Calculated properties

- Hf3MoC4 [R-3m]: r²SCAN ρ 11.88 g/cm3, formation energy with respect to competing phases 64 meV/atom, E_coh per atom 7.70 eV atom⁻¹, D(E_F) 0.21 per eV per atom
- SrAl2Te4 [I422]: HSE06+D3 formation energy -1.0 eV atom⁻¹
- Pt₃Ge [I4/mcm], (101) facet: RPBE (remark: on (101), next to Pt) activation barrier E_a for dissociating gaseous CH₄ on the surface, calculated with the RPBE functional 1.002 eV, CH₄ dissociation TS energy (RPBE) 1.00 eV, dissociative chemisorption energy of CH₄ with fragments on neighbouring sites at the RPBE level 0.41 eV
- Ge3Te4 [R-3m]: r2SCAN+D4 energy per unit area required to peel a layer from the bulk 18.8 meV/Å^2, exfoliation energy per unit area without the van der Waals term 7.27 meV/Å^2
- Pt₅Cu₄Ge [P4/m], (121) facet, slab: large: r²SCAN *H₂O adsorption energy ΔE from r2SCAN -0.48 eV, *NH₃ adsorption energy ΔE from r2SCAN -0.85 eV, r²SCAN relative adsorption energy ΔΔE_ads(H₂O − NH₃) 0.368 eV
- Ba₃Ir₂O₉ [R3̄m], (0001) facet, slab: large: RPBE hydrogen adsorption energy calculated with the RPBE functional -0.85 eV, E_ads of CH₃ (RPBE) 0.49 eV, ΔE(*H) − ΔE(*CH₃) (GGA-RPBE) -1.34 eV
- HfNb₅C₄ [C2/m], (112̄) facet: r²SCAN specific surface energy 2.1 J/m2
- alpha-Hf: r²SCAN ρ 13.32 g/cm3, formation energy with respect to competing phases 0 meV/atom, E_coh per atom 6.43 eV atom⁻¹, D(E_F) 0.62 per eV per atom; vs measured: density 13.29 g/cm³ (hcp, 293 K), cohesive energy 619.2 kJ/mol, or 6.418 eV per atom (atomisation enthalpy)
- Ta₂Nb₅W₅ [C2/m]: r²SCAN average volume per atom 17 A^3/atom
- Hf₂Sn [Pnma]: r²SCAN net spin moment 0.0 μB/atom
- ZnGeO₃ ilmenite: HSE06 (on a learned potential's structures, which DFT didn't relax again where its forces were small, with any size correction from that potential's own relaxations, and in HSE06's lattice) HSE06 diffusion barrier for interstitial hydrogen along the most favourable path 0.844 eV
- Ni₃Si₄ [R3̄m], Bᵢ center: r²SCAN (remark: with one Ni atom pushed out of its site, with the framework broken) binding energy of an extra boron atom to the host lattice -0.80 eV
- CsLiZnTe2 [I-4m2]: an optimally tuned hybrid (PBE-based, with a spin-orbit correction) computed smallest vertical gap minus fundamental gap at the optimally tuned hybrid level 0.00 eV
- CdI2-type VI₂: r2SCAN+rVV10 bulk modulus B 21 GPa; vs measured: bulk modulus 27.4 GPa
- CaSeO₃ [P2₁/c], (100) facet: r²SCAN CBM depth below vacuum (semi-local functional) 1.34 eV, semi-local DFT ionization potential (IP) 6.16 eV
- Ti8FeRh3 [P4/mmm]: r²SCAN bulk modulus B 142 GPa
- ordered CdTe₀.₈S₀.₂ [R3m], (112̄0) facet: r²SCAN specific surface energy 0.2 J/m2
- La₂Rh₄Zn₃ [Cmce]: r²SCAN formation energy -0.6 eV atom⁻¹
- Mn4Ru3Ga2 [P-1]: r²SCAN formation energy -0.2 eV atom⁻¹
- Cu₃Ag₂ [P4/m]: r²SCAN average volume per atom 14 A^3/atom
- chalcopyrite CuInTe₂: r2SCAN+rVV10 net spin moment 0.0 μB/atom
- Ge3N4 [P31c], Ni on Ge's site: r2SCAN, against HSE06's band edges depth of the donor charge transition level from the CBM 3.26 eV, acceptor energy level E_A measured from the top of the valence band 1.19 eV, deepest defect level measured from the nearest band edge 1.19 eV
- D024 HfPt3 [P63/mmc]: r²SCAN bulk modulus B 251 GPa
- Mg2HgCdS4 [I-4]: r2SCAN+rVV10 hydrogenic donor ionization energy E_D 44.3 meV, donor Bohr radius 18.0 Å, static relative permittivity ε_r screening a point charge 9.1